HgAgCsS2 in No. 67 / r²SCAN+rVV10 / computed band gap: 1.68 eV